First-principles data

Q: What does HSEsol give for RbNaCdF6 (space group #149)?
A: The density of states N(E) averaged over approximately EF ± 0.2 eV is 1.165 states/eV per atom.

Q: What does r2SCAN meta-GGA give for In2N (space group P63mc) (on the lattice of Sc2N)?
A: The minimum optical phonon frequency ω_min at the Γ point (imaginary modes negative) is 33.36 cm-1.